Calculated properties

At the mTASK level, SiO₂ in P1 shows a calculated band gap of 9.30 eV. In the lab, SiO2 (amorphous, fused silica) shows a band gap of 9.0 eV (298 K).

According to r2SCAN+D3(BJ)-ATM, a neutral Cu interstitial in SrCa₂CuF₈ in P-1 (36-atom simulation cell, with respect to the elemental phases) has a formation energy of 1.55 eV.

At the GGA-PBEsol level, LiBaBiI6 in P312 shows a formation energy of -1.24 eV/atom.

According to HSE06, ordered CdS₀.₇₅Se₀.₂₅ in R3m has a calculated widest gap near the Fermi level of 1.647 eV and a calculated gap between filled and empty levels of 1.647 eV.

At the GGA-PBEsol level, a W substitutional on Cr in La₂CrAl₃ in P6₃/mmc (substitution level 1/6) shows a substitution energy of 0.14 eV.

According to r²SCAN, Ta₂Mn (001) in I4/mmm (slab thickness = 4.8 Å) has a mean distance to the nearest neighbour of 2.577 Å, a distance between the film's outermost nuclei of 2.732 Å and a shortest distance between two atoms of 2.577 Å.

According to GGA-PBEsol, ordered Ga₀.₅Al₁.₅NP (010) in Cm (slab thickness = 3.5 Å) has an electron affinity of 3.19 eV.

According to GGA-PBEsol, Mg4ZnSe5 in R3m has a volume of 25.4 Å³/atom.